Computed values

With r2SCAN+rVV10 on r2SCAN geometries, we obtain for decohesion at a (111) layer of lithium atoms substituting for iridium in iridium (#225) (Li areal density 3.91 nm⁻², i.e. 1 per 4 in-plane primitive cells, uncharged cell, interlayer spacing 2.22 Å at the cut) (remark: the same calculation in r2SCAN missed its lab check) a change in relaxed cleavage energy per lithium atom (energy of segregation from the crystal to the cleaved surface, negative means embrittlement) of -0.13 eV and a relaxed (W_sep − W_sep,pure)/W_sep,pure of -1.4 %.
With r2SCAN+rVV10, we obtain for the band of the Si-N stretch of NH bonded to Mo and Si (mixed with the Mo-N stretch of NH bonded to Mo and Si; the higher in wavenumber of 2 such; one mode per cell) at the reacting site after the step N-H* + MoO2Cl2 → N-MoO2Cl* + HCl on Si(100)-(2×1) surface made up of H–Si–Si–NH2 dimers with all NH2 groups on one side of the row (supercell cross-section 1.2 nm²) (remark: the product may have lower forms) a bond length averaged over the stretching bonds of 1.772 Å, a Cartesian spring constant between the bonded atoms along the internuclear axis of 14.6 eV/Å² and a participation of the named motion in the band of 38 %.
With LAK on r2SCAN geometries, we obtain for an O atom (bonded to 1 In and 2 Ga; 2.86 Å from the defect) at an O vacancy holding one H (charge +1; as H on metal; the missing O was bonded to 3 In and 1 Ga; nearest metals Ga at 1.9 Å, In at 2.3 Å, In at 2.6 Å, In at 2.7 Å and Ga at 3.6 Å) in amorphous indium gallium oxide with an atomic In:Ga ratio of 1:1 (remark: such values missed their lab check; a learned potential made the glass) a C_Q(¹⁷O) of 4.79 MHz.
Calculations on the post-reaction complex of the ligand exchange RhCl(PF3)2 + SiH2I2 → RhI(PF3)2 + SiH2ClI in the gas phase (S = 0) with ωB97X-D3(BJ) yield a Si-Cl bond distance (bond that forms during the reaction) of 2.06 Å and a Mayer bond order of the new Si–Cl bond made by the reaction of 1.13.
Calculations on the reaction ZnEt2 → ZnEt* + Et* (dissociative adsorption) on bare Ni(111) surface (periodic surface cell, 0.83 nm²) with r2SCAN+rVV10 (remark: not checked against measurements) yield a ΔE_rxn from the separated reactants to the product of -2.22 eV and an E_rxn at the most stable site found (product vs. separated reactants) of -2.33 eV.
Calculations on Mn on Zr's site in Pb2ZrTiO6 (R3m) with DD-RSH-CAM (remark: less sure for a partly filled d or f shell; the carriers may be the host's own; a charge may not be stable; this method missed its lab check) yield an E(2-/3-) - E_VBM of 3.27 eV and an E_CBM - E(2-/3-) of 1.15 eV.
With GGA-PBEsol, we obtain for random substitution of molybdenum by tungsten in molybdenum (#229) (defect-to-lattice-site ratio 6.0:100) a crystal density of 11.0 g/cm3 and a relative volume difference from the pristine crystal with the same number of sites (uncertain by 0.5 percentage points or more) of 0.1 %.
With harmonic transition-state theory on rev-vdW-DF2, we obtain for the reaction CH3CH2C* → CH3CHC* + H* on Al/Cu-terminated η2-CuAl(001) (axes b < c < a) (remark: this method missed its lab check on barriers) a 200 °C forward rate constant, log10(k/s⁻¹) of 2.3, a 300 °C forward rate constant, log10(k/s⁻¹) of 4.2, a 400 °C forward rate constant, log10(k/s⁻¹) of 5.5 and a common logarithm of the rate constant of the back reaction in s⁻¹ per site, at 300 °C and unit coverages of 5.8.
Calculations on a Ge dangling bond (backed by two Si and one Ge) with N in place of the Ge near the interface of SiO2 on relaxed Si0.25Ge0.75(001) (1.4 Å from interface 1 on the Si0.25Ge0.75 side) with HSE06 hybrid DFT (remark: one site in one model) yield a total spin magnetic moment (q = -1) of 1 μB, a d(N–Si), shortest bond of the N atom, q = -1 of 1.700 Å, an IAO atomic charge of N for the defect in charge state -1 of -1.03 e and a largest atomic Hirshfeld spin population, on Ge, charge state -1 of 0.35 μB.
Calculations on Al at the coincidence interface of Ir(111) with Ti(0001) (one solute atom per 1.02 nm², matched at 16:13 surface cells, rotated by 13.9°, Ti strained by 2.7% and 2.7%) with r2SCAN meta-GGA (remark: not checked against measurements; an idealized interface, with no sites tried inside the Ti; the interface's composition is only metastable; a lower structure may exist; the conductor would break within itself first) yield an energy change on moving the solute from a substitutional site in bulk iridium to the titanium fracture surface (negative if bound) of 1.74 eV.
With HSE06 ΔSCF on r2SCAN+rVV10 geometries, we obtain for a C atom (in CH3AlCl; bonded to 3 H and Al) of reacted AlMe2Cl (split into CH3AlCl (on Ga and O) and CH3 (on Ga)) on bare (010)-oriented β-Ga2O3 surface (coverage 0.73 × 10¹⁴ cm⁻²) (remark: its lab check passed, but had no case like this; the surface is metastable, as it has a lower form; other products may be lower) a C 1s BE (vs. E_vac of the adsorbate-free surface, one-point calibration to experiment) of 289.34 eV.
With r2SCAN-D4//ωB97X-D3(BJ), we obtain for the gas-phase dissociative ionization e⁻ + Si(OMe)3(dmp) → Si(OMe)2(dmp)⁺ + OCH3 + 2 e⁻ (dmp: 3-dimethylaminopropyl) (remark: not checked against measurements) a thermochemical onset at 0 K of 8.53 eV.